First-principles data

We ran ωB97M-V//ωB97X-D3(BJ) on dissociative electron attachment to gas-phase AlCl2(SH) forming SH⁻ and AlCl2 (remark: not checked against measurements) and found that its minimum energy thermochemically required for the reaction at 0 K is 1.78 eV.
When the gas-phase dissociative electron attachment e⁻ + i-C3F7CN → CF3CF(CF2)CN⁻ (much stretched) + F (parent molecule: heptafluoroisobutyronitrile) is calculated with ωB97M-V//ωB97X-D3(BJ) (remark: not checked against measurements), the minimum energy thermochemically required for the reaction at 0 K is 2.51 eV.
We ran r²SCAN-D4//ωB97X-D3(BJ) on the formation of the Mg(OH)⁺/I⁻ ion pair in electron collisions with free MgI(OH) molecules (remark: not checked against measurements) and found that its minimum energy thermochemically required for the reaction at 0 K is 7.88 eV.
When the gas-phase dissociative ionization e⁻ + Zn(OH) → Zn⁺ + OH + 2 e⁻ is calculated with r²SCAN-D4//ωB97X-D3(BJ) (remark: not checked against measurements), the minimum energy thermochemically required for the reaction at 0 K is 11.35 eV.